First-principles data

crystal; case; functional; remark; result
adsorbed SiH₃Br on Mo(110); -; r2SCAN+rVV10//rev-vdW-DF2; "the same calculation in rev-vdW-DF2 missed its lab check on binding energies; some starts fell apart, so it may be short-lived"; "harmonic-oscillator adsorption free energy at 10 Pa, 200 °C -1.70 eV; harmonic-oscillator adsorption free energy at 10 Pa, 300 °C -1.44 eV; harmonic-oscillator adsorption free energy at 10 Pa, 400 °C -1.19 eV"
Ni-doped stepped Rh(211) (one dopant atom on the Rh site 0.7 Å below the surface); -; BEEF-vdW on rescaled rev-vdW-DF2 geometries; the same calculation in rev-vdW-DF2 missed its lab check on pure metals; "substitutional formation energy referenced to ferromagnetic solid Ni and to solid Rh 0.05 eV; ΔE_seg (this site minus the equivalent site at 4.5 Å depth) -0.16 eV"
a-InGaZnO (In:Ga:Zn = 5:1:6); "O atom (bonded to 4 Zn; 3.60 Å from the defect) at interstitial H (charge -1; as a hydroxyl; nearest metals Zn at 2.3 Å, Zn at 2.3 Å, Zn at 2.5 Å, In at 2.6 Å and Ga at 2.7 Å)"; r2SCAN; "such values missed their lab check; a learned potential made the glass; it may ionize in a larger cell; metals trap two of the electrons, and in HSE06 such forms are almost never as stable as charge +1; includes a lasting rearrangement of the glass"; "¹⁷O quadrupolar coupling constant C_Q 1.88 MHz; asymmetry parameter η of the electric field gradient tensor 0.71"
reorganized amorphous InGaZnO₄ surface with OH termination after HF adsorption to a coverage of 3.4 nm⁻²; A = 1.16 nm² per surface cell; rev-vdW-DF2//r2SCAN+rVV10; "a rebuilt layer, which a real surface needn't reach; one patch of a glass that a learned potential made"; change in vacuum level on surface modification, aligned to the potential in the slab interior 0.56 eV
α-Al₂O₃ (0001), clean surface; "etch step (*F)2(*O)3AlF → the surface without it + AlF3(g) (AlF3 leaving; once the site has reacted with 3 HF), A = 1.37 nm² per surface cell"; r2SCAN+rVV10; "not checked against measurements; it's only for a move to another site; the saddle may be that of another motion"; activation energy E_a 3.84 eV
GaAs (F-43m) with Se on 3.12% of the As sites (6.9×10²⁰ cm⁻³); periodic array of neutral dopants, at the undoped r2SCAN lattice, no spin-orbit coupling; TASK on r2SCAN geometries; the same calculation in HSE06 missed its lab check; calculated doping-induced band gap change between the host-like band edges -0.046 eV
monoclinic (P21/c) HfO2 with Si on 6.25% of the cation sites and uncompensated vacancies on 3.12% of the O sites; stress-free, one quasi-random Hf30Si2O62 cell; r2SCAN+rVV10; -; "effective coordination number of Si 3.6; average bond length l_av of Si 1.812 angstrom; effective coordination number of Hf 6.5; average bond length l_av of Hf 2.116 angstrom; effective coordination number of O 3.3; average bond length l_av of O 2.095 angstrom"
gas-phase electron-impact dissociative ionization e + AlBr₃(C₂H₄) → AlBr₂(C₂H₄)⁺ + Br + 2e; -; PBE0-D3(BJ)//ωB97X-D3(BJ); not checked against measurements; thermochemical threshold E_th(0 K) 10.72 eV
a free-standing (001) film of 6 cation layers cut from polar orthorhombic (Pca21) HfO2; polar axis c, bare, faces named by its polarization as cut; r2SCAN on r2SCAN+rVV10 geometries; "not checked against measurements; the film left that phase as it relaxed, and what it became depends on the search"; "surface excess energy per unit area relative to the parent crystal, averaged over both sides 1.570 J/m2; relative energy ΔE referenced to monoclinic P21/c bulk 489.5 meV per cation; E_vac at the face with positive polarisation charge referenced to E_vac at the face with negative polarisation charge 0.00 eV"
monoclinic (P21/c) HfO2 with In on 6.25% of the cation sites and compensating vacancies on 1.56% of the O sites; clamped to the polar phase's (001) plane at +2% biaxial strain, in its own lowest orientation, one quasi-random Hf30In2O63 cell; HSE06 on r2SCAN+rVV10 geometries; not checked against measurements; calculated VBM–CBM gap (counting any defect levels) 4.96 eV
amorphous In-Ga-Zn oxide (In:Ga:Zn = 2:3:1); "Ga atom (bonded to 5 O; 3.55 Å from the defect) at an O vacancy holding one H (charge +1; as H on metal; the missing O was bonded to 1 In and 2 Ga; nearest metals Ga at 1.7 Å, In at 2.0 Å, Ga at 2.8 Å, Ga at 2.9 Å and Ga at 3.3 Å)"; HSE06 on r2SCAN geometries; "such values missed their lab check; a learned potential made the glass"; ⁷¹Ga quadrupolar coupling constant C_Q -12.2 MHz
CHC(C)C(CH3)CO adsorbed on Ru(10-15); -; RPBE//rev-vdW-DF2; the same calculation in rev-vdW-DF2 missed its lab check; formation energy w.r.t. CH₄(g) + H₂O(g) + H₂(g) 7.20 eV